Simulation summary

Calculations on chlorine interstitial defect in a-In-Zn-O, In/Zn = 1/3 (at a site where it rests at charge -1 as a chloride ion, with Cl bonded to Zn at 2.40 Å, Zn at 2.40 Å, Zn at 2.41 Å, Zn at 2.61 Å, Fermi level at the conduction band minimum, against ½Cl2) with DFT (r2SCAN) (remark: a learned potential made the glass; not checked against measurements; one site in one model) yield a charged-state formation energy (q = -1) of -0.35 eV.
Calculations on interstitial H near the interface of Al2O3 on As-terminated In0.5Ga0.5As(001) (1.6 Å into the In0.5Ga0.5As from interface 2, the lower As-terminated (001) face of In0.5Ga0.5As against Al2O3, bonded to 1 As at charge +1, bonded to 1 As at charge -1, Fermi level at the VBM of In0.5Ga0.5As, against H2 molecules) with HISS (remark: one site in one model; not converged with the cell's size; not checked against measurements) yield a ΔHf (q = -1) of 0.94 eV.
With HSE06 (relaxed in HSE06), we obtain for the N_O defect in amorphous InGaZnO4 (O site, original bond lengths 1.96 Å (Zn), 2.03 Å (In), 2.08 Å (In), Fermi energy at the CBM, relative to ½N2 and ½O2) (remark: a learned potential made the glass; not checked against measurements, and a related check on crystals missed; one site in one model) a charged-state formation energy (q = +1) of 5.81 eV, a charged-state formation energy (q = 0) of 4.39 eV and a charged-state formation energy (q = -1) of 4.22 eV.
Calculations on MoO2(CH3)Cl on the (111) surface of molybdenum with optB88-vdW//rev-vdW-DF2 (remark: the same calculation in rev-vdW-DF2 missed its lab check; some starts fell apart, so it may be short-lived) yield a formation energy with Mo(s), CH4(g), HCl(g), H2O(g) and H2(g) as reference species of -5.01 eV.
With RPBE//rev-vdW-DF2, we obtain for MeCp adsorbed on Rh(111) (remark: the same calculation in rev-vdW-DF2 missed its lab check) a ΔE_form (ref. CH4(g) and H2(g)) of 6.35 eV.
With RPBE//rev-vdW-DF2, we obtain for BHN(C(CH3)(NCH3))(CH3) adsorbed on Ru(10-15) (remark: the same calculation in rev-vdW-DF2 missed its lab check; a bond is so stretched that an adsorbate may be little more than its pieces) a formation energy with BH3(g), NH3(g), CH4(g) and H2(g) as reference species of 2.27 eV.
Calculations on TiBr adsorbed on N/Ti-terminated TiN(100) with optB88-vdW//rev-vdW-DF2 (remark: the same calculation in rev-vdW-DF2 missed its lab check) yield a formation energy referenced to solid Ti and gas-phase HBr and H2 of -0.84 eV.
With optB88-vdW//rev-vdW-DF2, we obtain for Al(N(CH3)2)Cp adsorbed on Al/Rh-terminated RhAl(110) (remark: the same calculation in rev-vdW-DF2 missed its lab check) a ΔEf [Al(s), CH4(g), NH3(g), H2(g) reference] of 4.74 eV.
With optB88-vdW//rev-vdW-DF2, we obtain for CHCCH on the (111) surface of iridium (remark: the same calculation in rev-vdW-DF2 missed its lab check) a ΔE_form (ref. CH4(g) and H2(g)) of 3.17 eV.
Calculations on N on O's site in amorphous In-Ga-Zn oxide (In:Ga:Zn = 2:1:3) (at an O site originally bonded to In at 2.05 Å, Zn at 2.16 Å, In at 2.28 Å, In at 2.29 Å, Fermi level at the conduction band minimum, against ½N2 and ½O2) with DD-PBE0 (remark: a learned potential made the glass; not checked against measurements, and a related check on crystals missed; one site in one model) yield a charged-state formation energy (q = +1) of 5.51 eV and a charged-state formation energy (q = -1) of 3.84 eV.
Calculations on the fluorine-on-oxygen substitutional defect in amorphous indium-gallium-zinc oxide (In:Ga:Zn molar ratio of 2:3:1) (O site with bonds to Ga (1.87, 1.93 Å) and In (2.18 Å) before defect formation, εF at the CBM, μ = ½E(F2) and ½E(O2)) with hybrid DFT (HSE06) (remark: a learned potential made the glass; not checked against measurements; one site in one model) yield a charged-state formation energy (q = +1) of -0.85 eV and a charged-state formation energy (q = -1) of 1.76 eV.
With HSE06 (relaxed in HSE06), we obtain for N on O's site in amorphous In-Ga-Zn oxide (In:Ga:Zn = 5:1:3) (at an O site originally bonded to Ga at 1.92 Å, Zn at 2.14 Å, In at 2.26 Å, In at 2.28 Å, Fermi level at the conduction band minimum, against ½N2 and ½O2) (remark: a learned potential made the glass; not checked against measurements, and a related check on crystals missed; one site in one model) a charged-state formation energy (q = +1) of 4.99 eV, a charged-state formation energy (q = 0) of 4.84 eV and a charged-state formation energy (q = -1) of 3.68 eV.
With DD-PBE0, we obtain for O2 as a molecular interstitial in an amorphous oxide with cation composition In:Zn = 5:1 (at a site beside a void where it rests at charge 0 as a triplet O2 molecule, with O bonded to In at 2.37 Å, In at 2.44 Å, and O bonded to no metal, Fermi level at the conduction band minimum, against O2 gas) (remark: a learned potential made the glass; not checked against measurements, and a related check on crystals missed; without dispersion; one site in one model) a charged-state formation energy (q = 0) of 1.17 eV and a charged-state formation energy (q = -2) of 0.54 eV.